Calculated properties

According to HSE06 on r2SCAN geometries, a Zn atom (bonded to 4 O; 3.00 Å from the defect) at an O vacancy holding one H (charge -1; as H on metal; the missing O was bonded to 2 Ga and 1 Zn; nearest metals Ga at 1.6 Å, Zn at 1.7 Å, Ga at 2.1 Å, Ga at 3.1 Å and Zn at 3.5 Å) in amorphous InGaZnO4 quenched at 3 K/ps (remark: such values missed their lab check; a learned potential made the glass; it may ionize in a larger cell; metals trap two of the electrons, and in HSE06 such forms are almost never as stable as charge +1) has a ⁶⁷Zn NMR quadrupolar coupling parameter C_Q of -8.6 MHz.